Simulation summary

cubic titanium niobium nitride (TiNb3N4) in Pm-3m by r²SCAN => energy of formation -1.3 eV/atom
Po3Se4 in P2/c by r²SCAN+rVV10 => energy of formation 0.0 eV/atom
cubic magnesium cobalt molybdenum oxide (MgCoMo4O8) in F-43m by r²SCAN+U => energy of formation -2.0 eV/atom
Lu2Cu3GaO6 in P63/mcm by r²SCAN+U => energy of formation -2.3 eV/atom
rhombohedral ZrY2N2F2 in R-3m by r²SCAN+D4 => energy of formation -2.8 eV/atom
monoclinic copper titanium molybdenum oxide (CuTiMoO6) in C2 by r²SCAN => energy of formation -2.1 eV/atom
hexagonal aluminium orthoborate in P6_322 by r²SCAN => energy of formation -2.9 eV/atom
hexagonal lanthanum tantalum oxide (LaTa3O6) in P6_322 by r²SCAN => energy of formation -3.0 eV/atom
orthorhombic ZnSi2PN5 in Cmc2_1 by r²SCAN => energy of formation -0.8 eV/atom
hexagonal manganese tetraboride in P6_3/mmc by r²SCAN => energy of formation -0.1 eV/atom
CuMg4O5 in I4/m by r²SCAN+U => energy of formation -2.6 eV/atom
Ba3WO6 in P21/c by r²SCAN+U => energy of formation -2.9 eV/atom
monoclinic gallium aluminum tin oxide (GaAlSnO5) in Cm by r²SCAN => energy of formation -2.3 eV/atom
SrLa2Mn3Sn3 in P4/nmm by r²SCAN => energy of formation -0.6 eV/atom
tetragonal Zr2Nb6In intermetallic in I4/mmm by r²SCAN => energy of formation -0.1 eV/atom
rhombohedral sodium yttrium oxide in R-3m by r²SCAN => energy of formation -3.0 eV/atom
rhombohedral Mo3Zr3SiC5 in R3m by r²SCAN => energy of formation -0.6 eV/atom
triclinic strontium mercury tantalum oxide (Sr2HgTaO6) in P-1 by r²SCAN+D3 => energy of formation -2.5 eV/atom
monoclinic Ag3LiSi2O6 in Pc by r²SCAN+rVV10 => energy of formation -1.9 eV/atom
tetragonal barium lanthanum platinum oxide (BaLa2PtO5) in P4/mbm by r²SCAN => energy of formation -2.9 eV/atom
α-lithium aluminium oxide by r²SCAN+rVV10 => energy of formation -3.0 eV/atom; vs lab value: LiAlO2 (phase not stated): formation enthalpy = -284.5 kcal/mol, or -3.084 eV/atom
tetragonal ordered Mg0.25Hg0.5Cd0.25Se in I-42m by r²SCAN+rVV10 => energy of formation -0.6 eV/atom
KInTe2 in I4/mcm by r²SCAN+rVV10 => energy of formation -0.9 eV/atom
trigonal scandium titanium tungsten carbide (ScTiW2C4) in P-3m1 by r²SCAN => energy of formation -0.5 eV/atom
trigonal scandium tin sulfide (ScSnS3) in P3_112 by r²SCAN => energy of formation -1.3 eV/atom
cubic RhBi2 intermetallic in Fm-3m by r²SCAN+D3 => energy of formation -0.1 eV/atom
orthorhombic diyttrium trisulfide in Fddd by r²SCAN+rVV10 => energy of formation -2.4 eV/atom; vs lab value: Y2S3 (P21/m): formation enthalpy = -1180 kJ/mol (298 K)
monoclinic silver copper gold oxide (Ag3Cu8AuO6) in C2/m by r²SCAN+U => energy of formation -0.5 eV/atom
trigonal magnesium cadmium chloride (Mg2CdCl6) in P-31m by HSE06+D3 => energy of formation -1.8 eV/atom
trigonal calcium niobium oxide (Ca4Nb2O9) in P3c1 by r²SCAN => energy of formation -3.2 eV/atom
tetragonal Fe2Co3Al intermetallic in P4/mmm by r²SCAN => energy of formation -0.3 eV/atom
orthorhombic HgCs2SiTe4 in Fddd by r²SCAN+rVV10 => energy of formation -0.7 eV/atom